Crystal & System & Theory & Remark & Force F exerted on the projectile [eV/Å] & Separation between the projectile and its nearest Si neighbour [Å] & Projectile's kinetic energy [eV] \\
\hline
initially clean Si(100)-p(2×2) buckled-dimer surface with F at a coverage of 13.5 × 10¹⁴ cm⁻² & one impact of a neutral 25 eV Kr atom, incident normal to the surface, aimed at a point 0.1 Å from the highest Si atom, on a line 1.30 Å from F 0.8 Å above the top and 1.50 Å from F 0.6 Å above the top, slab at 0 K, at the time of maximum force acting on the projectile & r2SCAN molecular dynamics & one trajectory, not a mean & 27.9 & 1.75 & 7.94 \\